According to LAK on r2SCAN geometries, an O atom (bonded to 1 In, 1 Ga and 1 Zn; 2.81 Å from the defect) at an O vacancy (charge 0; the missing O was bonded to 2 In and 2 Zn; nearest metals Zn at 1.5 Å, In at 1.9 Å, In at 2.3 Å, Zn at 2.3 Å and Zn at 3.5 Å) in amorphous oxide with a metal composition of In:Ga:Zn = 3:1:1 (remark: such values missed their lab check; a learned potential made the glass; it may ionize in a larger cell; the sign means little, as η is near 1) has an electric quadrupole coupling constant C_Q of the O-17 nucleus of -2.68 MHz.
According to PBEsol, the band of the Si-O stretch of OH bonded to Si (mixed with the Si-O stretch of O bonded to Ru and Si; the highest in wavenumber of 3 such; one mode per cell) at the reacting site after the step O-H* + O-Ru(C5H5)* → (O)2Ru* + CpH (earlier: RuCp2 binds at O-H and loses Cp as CpH) on amorphous SiO$_2$ with a surface OH density of 4.1 nm⁻² (lateral cell size 1.5 nm²) (remark: not checked against measurements; one small patch, and a learned potential made the glass; the product may have lower forms) has an integrated IR absorption intensity per cell, polarised along the surface normal of 19 km/mol.
According to PBEsol, polar orthorhombic (Pca21) ZrO2 with Al on 6.25% of the cation sites and W on 3.12% of the cation sites (stress-free, one quasi-random Zr29Al2WO64 cell, uniform polarization reversal through the tetragonal structure) (remark: the same calculation in r2SCAN+rVV10 missed its lab check; the tetragonal structure is distorted; real films switch at far lower fields) has a theoretical intrinsic coercivity from the steepest slope of the polarization-reversal path, forward of 8.5 MV/cm and a homogeneous-switching coercive field from the path's steepest slope, backward of 6.6 MV/cm.
According to HSE06-D3(BJ)//r2SCAN+rVV10, the etch step *Ti + *OH + HI(g) → *Ti-I + H2O(g) (HI turning OH into H2O) on hydroxylated anatase TiO$_2$(001) with 4.7 μ1-OH per nm² (lateral cell area of 1.28 nm²) (remark: not checked against measurements; a better way to the gas may need less) has a desorption energy of the volatile product of 1.83 eV.